- SbP5 (space group Cm): r2SCAN+D3(BJ) average of the 3 shortest interatomic distances from the Sb site 2.545 Å